Calculations on Ga2Te5 (C2/m) with r²SCAN+rVV10 yield an elastic constant (C44) of 21.3 GPa, an elastic constant (C55) of 13.4 GPa, an elastic constant (C66) of 12.3 GPa, an elastic constant (C15) of 1.7 GPa, an elastic constant (C25) of -3.8 GPa and an elastic constant (C35) of 5.4 GPa.

With DFT-r2SCAN, we obtain for SrRuGa2 (R-3m) an elastic constant (C11) of 169 GPa, an elastic constant (C12) of 73.5 GPa, an elastic constant (C13) of 29.5 GPa, an elastic constant (C33) of 105 GPa, an elastic constant (C44) of 27.9 GPa and an elastic constant (C14) of 20.2 GPa.

With DFT-r2SCAN, we obtain for orthorhombic Ca₅MgCu₂ (Immm, no. 71) an elastic constant (C44) of 14.2 GPa, an elastic constant (C55) of 16.7 GPa and an elastic constant (C66) of 5.1 GPa.

Calculations on orthorhombic Zr₂NiSi₃ (Fmmm, no. 69) with DFT-r2SCAN yield an elastic constant (C11) of 222 GPa, an elastic constant (C12) of 78.1 GPa, an elastic constant (C13) of 82.0 GPa, an elastic constant (C22) of 329 GPa, an elastic constant (C23) of 125 GPa and an elastic constant (C33) of 322 GPa.